[r2SCAN+rVV10 with HSE06 band edges] bilayer with gallium selenide on top of germanium monohydride (remark: this method failed a lab check: barrier for holes): VBM of GeH relative to GaSe = 1.221 eV